Computed values

[HSE] Ag2 Ba2 S2 Se1 (#12): lattice constant a = 15.07 Å, lattice constant b = 4.454 Å, lattice constant c = 6.308 Å, density = 5.175 g/cm³, mean distance to the nearest neighbour = 2.730 Å, β of the conventional cell = 106.3 °
[HSE] β-cristobalite-type germanium dioxide (#122), [001] axis strained uniaxially by -1.2%: lattice constant a = 5.141 Å, lattice constant c = 7.496 Å, density = 3.508 g/cm³, mean distance to the nearest neighbour = 1.737 Å, shortest distance from O to its first shell of neighbours = 1.737 Å, longest distance from O to its first shell of neighbours = 1.737 Å [observed: unstrained GeO2 (tetragonal, P42/mnm): density = 6.24 g/cm³]
[r²SCAN] Al3 As1 Sb2 (#156), under 1 GPa: lattice constant a = 4.232 Å, lattice constant c = 10.38 Å, density = 4.119 g/cm³, mean distance to the nearest neighbour = 2.554 Å, shortest distance from Sb to its first shell of neighbours = 2.621 Å, longest distance from Sb to its first shell of neighbours = 2.657 Å
[GGA-PBEsol] Mg3 S3 Se2 Zn2 (#160), [1-100] axis strained uniaxially by -1.5%: lattice constant a = 3.958 Å, lattice constant c = 49.02 Å, density = 3.393 g/cm³, mean distance to the nearest neighbour = 2.389 Å, shortest distance from Mg to its first shell of neighbours = 2.429 Å, longest distance from Mg to its first shell of neighbours = 2.579 Å
[r²SCAN] intermetallic ZrPd3Au2 (#65), +2% (001) biaxial strain: lattice constant a = 4.167 Å, lattice constant b = 12.63 Å, lattice constant c = 3.833 Å, density = 13.24 g/cm³, mean distance to the nearest neighbour = 2.814 Å, shortest distance from Pd to its first shell of neighbours = 2.807 Å
[r²SCAN] Ga3P2Sb (I-4m2), +0.8% biaxial strain in the (001) plane: lattice constant a = 4.046 Å, lattice constant c = 16.91 Å, density = 4.713 g/cm³, mean distance to the nearest neighbour = 2.438 Å, shortest distance from Sb to its first shell of neighbours = 2.590 Å, longest distance from Sb to its first shell of neighbours = 2.590 Å
[HSE] MgCd2HgSe4 (magnesium cadmium mercury selenide) (#121), +1.2% (001) biaxial strain: lattice constant a = 6.169 Å, lattice constant c = 12.03 Å, density = 5.554 g/cm³, mean distance to the nearest neighbour = 2.619 Å, shortest distance from Cd to its first shell of neighbours = 2.663 Å, longest distance from Cd to its first shell of neighbours = 2.663 Å
[HSE] Rb2PoBr6 (I4/m): lattice constant a = 7.781 Å, lattice constant c = 11.46 Å, density = 4.114 g/cm³, mean distance to the nearest neighbour = 2.954 Å